First-principles data

amorphous InGaZnO4 of low density (5.24 g/cm³), In atom (neighbours O at 2.07, 2.08, 2.14, 2.15 and 2.22 Å; nearest metal Zn at 2.98 Å; 6.47 Å from the defect) at an O vacancy holding one H (charge 0; as H on metal; the missing O was bonded to 2 Ga and 1 Zn; nearest metals Ga at 1.7 Å, Zn at 2.0 Å, Ga at 2.3 Å, Zn at 3.0 Å and Zn at 3.4 Å) by LAK on r²SCAN geometries (remark: not checked against measurements; a learned potential made the glass; it may ionize in a larger cell; the isotropic part lacks core polarization; this form is never the stable one in HSE06) → ¹¹⁵In Fermi contact hyperfine coupling 66.0 MHz, smallest-magnitude principal value of the ¹¹⁵In hyperfine tensor 64.0 MHz, A<sub>mid</sub>(¹¹⁵In) (hyperfine principal value of intermediate magnitude) 64.6 MHz, A<sub>max</sub>(¹¹⁵In) (hyperfine principal value of largest magnitude) 69.5 MHz